Simulation summary

formula & functional & energy difference ΔE with respect to the starting configuration [eV] \\
\hline
Al2O3: α-Al2O3 with 2 C, 1 O and 1 Si added, and 3 Al removed, in charge state +1, structure 7f25e3 & r²SCAN & -9.59 \\